Electron transport in BaYCuTe2S [Cmcm] was studied in HSE06 with spin–orbit coupling, where its thermopower at 300 K for a doping level of 1e+18 cm⁻³ equals -386 uV/K, its thermopower at 300 K for a doping level of 1e+19 cm⁻³ equals -196 uV/K and its thermopower at 300 K for a doping level of 1e+20 cm⁻³ equals -61 uV/K.